First-principles data

compound & system & functional & result \\
\hline
polar Pca2₁ phase of Hf0.5Zr0.5O2 with 6.25 cat.% Ti & epitaxially strained to the (111) plane of the polar phase at -3% biaxial strain, in its own lowest-energy orientation, single Hf15Zr15Ti2O64 SQS & r2SCAN+rVV10 & effective CN of Ti 6.3; d_mean(Ti), bond length 2.011 angstrom; effective CN of Hf 6.8; d_mean(Hf), bond length 2.109 angstrom; effective CN of Zr 6.7; d_mean(Zr), bond length 2.120 angstrom \\
monoclinic (P21/c) ZrO2 with Ti on 6.25% of the cation sites & clamped to the polar phase's (001) plane at -2% biaxial strain, in its own lowest orientation, one quasi-random Zr30Ti2O64 cell & r2SCAN+rVV10 & effective CN of Ti 5.8; d_mean(Ti), bond length 2.000 angstrom; effective CN of Zr 6.7; d_mean(Zr), bond length 2.122 angstrom; effective CN of O 3.4; d_mean(O), bond length 2.113 angstrom \\